Computed values

| Formula | Space group | Case | Theory | Result |
|---|---|---|---|---|
| cubic PdMn7 | Fm-3m, no. 225 | biaxially strained by -3% in the (001) plane | PBEsol+DMFT | largest local d moment surviving at long times in the paramagnet 1.016 μB; maximum equal-time d-shell moment 2.296 μB; quasiparticle mass enhancement 2.160 |
| D022 VNi3 | - | - | PBEsol+DMFT | largest local d moment surviving at long times in the paramagnet 0.266 μB; maximum equal-time d-shell moment 1.908 μB; quasiparticle mass enhancement 1.413 |
| tetragonal NiCuSn4 | P4/mmm, no. 123 | strained +3.6% in shear between [110] and [001] | PBEsol+DMFT | largest local d moment surviving at long times in the paramagnet 0.047 μB; maximum equal-time d-shell moment 0.951 μB; quasiparticle mass enhancement 1.074 |
| tetragonal MnCo5Pd2 | I4/mmm, no. 139 | - | PBEsol+DMFT | largest local d moment surviving at long times in the paramagnet 3.679 μB; maximum equal-time d-shell moment 3.807 μB |
| hexagonal Rh3In | P63/mmc, no. 194 | - | PBEsol+DMFT | largest local d moment surviving at long times in the paramagnet 0.083 μB; maximum equal-time d-shell moment 1.249 μB; quasiparticle mass enhancement 1.198 |
| tetragonal Ni2CuAl | I4/mmm, no. 139 | - | PBEsol+DMFT | largest local d moment surviving at long times in the paramagnet 0.032 μB; maximum equal-time d-shell moment 0.957 μB; quasiparticle mass enhancement 1.223 |
| VZn3Ga3 | R-3m | - | PBEsol+DMFT | largest local d moment surviving at long times in the paramagnet 0.164 μB; maximum equal-time d-shell moment 1.961 μB; quasiparticle mass enhancement 1.146 |
| tetragonal LaMnFeGe2 | I-4m2, no. 119 | - | PBEsol+DMFT | largest local d moment surviving at long times in the paramagnet 3.233 μB; maximum equal-time d-shell moment 3.463 μB |